{"compound": "Ru4Zn2SnGe", "space_group": "P4/mmm, No. 123", "system": "superlattice, 1/1 stacking", "method": "DFT-PBEsol", "heat of formation [eV atom⁻¹]": -0.05}
{"compound": "HfNbVTiSi8", "space_group": "Cm, No. 8", "system": "superlattice, 1/1 stacking", "method": "DFT-PBEsol", "heat of formation [eV atom⁻¹]": -0.53}
{"compound": "AsSI", "space_group": "Pnma, No. 62", "method": "r2SCAN+D3(BJ)", "harmonic mean of the directional hole effective masses [m0]": 0.522}
{"compound": "Sc2ZrAs2SeS", "space_group": "Pmmm", "system": "1 + 1 superlattice", "method": "DFT-r2SCAN", "remark": "doubtful: it includes the strain energy of another functional's geometry", "heat of formation [eV atom⁻¹]": -1.51}
{"compound": "Fe4Co2AgAu", "space_group": "Pmmm", "system": "1 + 1 superlattice", "method": "DFT-PBE", "mean density of states in a window of roughly ±0.4 eV centred on E_F [states/eV per atom]": 0.825, "electron spin polarization in an energy window around E_F [%]": -57.06, "maximum spin magnetic moment on a single atom [μ_B]": 2.703}
{"compound": "Al2GeI2", "system": "free-standing 2D crystal, bilayer, 0° twist, I atop Ge", "method": "r2SCAN+D3(BJ)", "electron work function [eV]": 4.49}
{"compound": "ZrSSe", "system": "free-standing 2D crystal", "method": "DFT-HSE06", "remark": "doubtful", "EA [eV]": 4.91}
{"compound": "Li4Ag2BiSb", "space_group": "P-4m2, No. 115", "system": "superlattice, 2/2 stacking", "method": "PET-OMAD-S (machine-learned potential)", "volume [Å³ per atom]": 18.3}
{"compound": "PbI2", "system": "sheet, two layers, turned 180°, I over a deeper I", "method": "r2SCAN+D3(BJ)", "lattice parameter along the a axis [Å]": 4.583, "⟨d_NN⟩ [Å]": 3.244, "thickness t measured between outermost atomic centres [Å]": 10.87, "centre-to-centre interlayer spacing [Å]": 7.109}
{"compound": "MnFeNi", "space_group": "I4mm, No. 107", "method": "rVV10", "remark": "not the ground state; doubtful: the run may have ended in a false, metastable or unconverged electronic or spin state", "net spin moment [μB/atom]": 1.23}
{"compound": "SnTiSe4", "space_group": "I-4, No. 82", "method": "SevenNet-0+D3(BJ) (machine-learned potential)", "remark": "doubtful: it relaxed to a cell whose proportions differ from the given one's by over 8%", "Hill shear modulus [GPa]": 10.48, "isotropic Young's modulus in the Voigt–Reuss–Hill (VRH) scheme [GPa]": 28.05, "stiffness matrix element C11 [GPa]": 39.12, "stiffness matrix element C12 [GPa]": 24.37, "stiffness matrix element C13 [GPa]": 23.44, "stiffness matrix element C33 [GPa]": 38.71}
{"compound": "Y2Te2Se", "system": "sheet", "method": "revPBE+D3(BJ)-ATM", "EA [eV]": 4.79}
{"compound": "Ni4GaGeAl2", "space_group": "P4/mmm", "system": "2 + 2 superlattice", "method": "WC", "mean density of states in a window of roughly ±0.4 eV centred on E_F [states/eV per atom]": 0.394}
{"compound": "WVSeSTe2", "space_group": "P3m1", "system": "1 + 1 superlattice", "method": "vdW-DF-C09", "mean density of states in a window of roughly ±0.4 eV centred on E_F [states/eV per atom]": 0.323, "electron spin polarization in an energy window around E_F [%]": -25.32, "maximum spin magnetic moment on a single atom [μ_B]": 0.853}
{"compound": "CoCu", "space_group": "P4/mmm, No. 123", "system": "superlattice, 3/3 stacking", "method": "EAM (force field)", "volume [Å³ per atom]": 11.5}
{"compound": "InGaSSe", "system": "free-standing 2D crystal, bilayer, parallel stacking, Se above a hollow site", "method": "PBE+rVV10L", "remark": "doubtful", "EA [eV]": 4.97}
{"compound": "PdPtGeSi", "space_group": "Pmn2_1, No. 31", "system": "superlattice, 2/2 stacking", "method": "DFT-PBEsol", "heat of formation [eV atom⁻¹]": -0.60}
{"compound": "PtSSe", "system": "sheet, two layers, turned 180°, Se over S", "method": "PBE+D3(BJ)", "remark": "doubtful", "EA [eV]": 5.36}
{"compound": "GaTe", "system": "free-standing 2D crystal, bilayer, one layer rotated by 180°, Te at the hollow site", "method": "PBE+D3", "IP [eV]": 4.89}
{"compound": "SrEuTl4", "space_group": "P-6m2, No. 187", "system": "superlattice, 1/1 stacking", "method": "DFT (LDA)", "maximum spin magnetic moment on a single atom [μ_B]": 6.796}
{"compound": "HfMgZn4", "space_group": "Pmma, No. 51", "system": "superlattice, 2/2 stacking", "method": "vdW-DF2", "mean density of states in a window of roughly ±0.4 eV centred on E_F [states/eV per atom]": 0.497}
{"compound": "InBSb2", "space_group": "P-4m2, No. 115", "method": "DFT-r2SCAN", "heat of formation [eV atom⁻¹]": 0.31}
{"compound": "GaS", "system": "sheet", "method": "r2SCAN+D3(BJ)", "IP [eV]": 6.60}
{"compound": "Pd2CoNiSi4", "space_group": "P4mm", "system": "1 + 1 superlattice", "method": "DFT (LDA)", "remark": "doubtful: it includes the strain energy of another functional's geometry", "heat of formation [eV atom⁻¹]": -0.52}